Simulation summary

At the DFT-HSE06 level, orthorhombic BaAsF in Cmcm, no. 63 (+2% equibiaxial strain in (001), other strain components zero) shows an energy relative to the unstrained cell of 6.112 meV/atom and a mean in-plane stress, positive in tension of 1.894 GPa.

According to DFT (LDA), monoclinic Zr$_{2}$STe$_{2}$Se in Cm, no. 8 has a density of states within about 0.4 eV of the Fermi level of 0.202 states/eV per atom.

According to DFT-r2SCAN, monoclinic GaCd$_{2}$AgSe$_{3}$S in Cm, no. 8 has a volume of 25.9 Å³ per atom.

According to HSE12, orthorhombic ZnCd$_{2}$MgTe$_{4}$ in Pmm2, no. 25 has a bulk modulus of 42 GPa.

According to MS-B86bl, rhombohedral ScY$_{3}$C$_{2}$ in R$\bar{3}$m, no. 166 has a calculated band gap of 0.00 eV.

According to HISS, tetragonal AuPd$_{3}$ in I4/mmm, no. 139 (remark: doubtful: it relaxed to a cell whose proportions differ from the given one's by over 8%) has a volume of 15.6 Å³ per atom.

At the DFT-HSE06 level, rhombohedral Pb$_{3}$CdSe$_{3}$Te in R3m, no. 160 shows a lowest optical phonon at the zone centre (negative if imaginary) of 35.29 cm⁻¹.

According to DFT-PBEsol, trigonal ZrSc$_{2}$SrO$_{6}$ in P$\bar{3}$m1, no. 164 (remark: without LO-TO splitting) has a highest zone-center phonon of 794 cm⁻¹.

At the DFT-r2SCAN level, rhombohedral ordered AlAs$_{0.25}$Sb$_{0.75}$ in R3m, no. 160 (using the Ga$_{4}$AsSb$_{3}$ cell parameters) shows a calculated band gap of 0.89 eV.

At the DFT-PBEsol level, tetragonal V$_{2}$ScLuO$_{8}$ in I$\bar{4}$m2, no. 119 shows a longitudinal speed of sound in a polycrystal of 6.593 km/s, a transverse speed of sound in a polycrystal of 3.218 km/s and an elastic Debye temperature of 468.6 K.

According to PET-OMat-S (machine-learned potential), tetragonal CoMo in P4/mmm, no. 123 ((001) biaxial strain, ε = +2%) has a lowest optical phonon at the zone centre (negative if imaginary) of 169.0 cm⁻¹.

At the PET-MAD-S 1.6+D3(BJ) (machine-learned potential) level, orthorhombic Al$_{4}$InAs$_{4}$Sb in Imm2, no. 44 shows a shear modulus (Hill average) of 33.80 GPa, a Young's modulus (Hill average) of 86.09 GPa, a Poisson's ratio (Hill average) of 0.274, a Vickers hardness (empirical estimate) of 5.104 GPa, a longitudinal speed of sound in a polycrystal of 5.018 km/s and a transverse speed of sound in a polycrystal of 2.802 km/s.

At the DFT-PBEsol level, monoclinic NbLi$_{5}$O$_{5}$ in C2/m, no. 12 shows a formation energy of -2.32 eV per atom.

According to DFT-r2SCAN, tetragonal Al$_{3}$FeMn$_{2}$ in P4/mmm, no. 123 (remark: doubtful) has a volume of 13.0 Å³ per atom.

According to PET-MAD-S 1.6+D3(BJ) (machine-learned potential), rhombohedral SbScF$_{6}$ in R$\bar{3}$, no. 148 (remark: doubtful: it relaxed to a cell whose proportions differ from the given one's by over 8%; without LO-TO splitting) has a highest zone-center phonon of 542 cm⁻¹.

According to WC, trigonal Ag$_{2}$SrTe$_{2}$ in P$\bar{3}$m1, no. 164 has a hole mass (harmonic mean over directions) of 0.196 m_e.

At the HISS level, cubic ZnRu$_{2}$W in Fm$\bar{3}$m, no. 225 (pressure: 10 GPa) shows a calculated band gap of 0.00 eV.

At the PET-OMAD-S (machine-learned potential) level, tetragonal ZnPt$_{4}$Ag$_{3}$ in I4/mmm, no. 139 shows a bulk modulus of 182 GPa.

At the DFT-r2SCAN level, δ′-dititanium nitride in I4$_{1}$/amd, no. 141 shows a lowest optical phonon at the zone centre (negative if imaginary) of 217.0 cm⁻¹.

According to DFT-PBEsol, monoclinic BaSrHf3Se8 in Cm (remark: doubtful) has an electron effective mass of 0.51 electron masses.

At the PET-MAD-S 1.6 (machine-learned potential) level, CaCuMgSi2 in I-4m2 (remark: without LO-TO splitting) shows a highest zone-center phonon of 427 cm⁻¹.

At the DFT-HSE06 level, orthorhombic InAgNi$_{4}$ in Cmmm, no. 65 shows a lowest optical phonon at the zone centre (negative if imaginary) of 73.99 cm⁻¹.

At the DFT-r2SCAN level, monoclinic Mg$_{2}$Ba$_{3}$As$_{4}$ in C2/m, no. 12 (pressure: 3 GPa) (remark: without LO-TO splitting) shows a highest zone-center phonon of 285 cm⁻¹.

According to rev-vdW-DF2, alpha-oxygen (O) (pressure: 4.5 GPa) has a lowest optical phonon at the zone centre (negative if imaginary) of 49.11 cm⁻¹.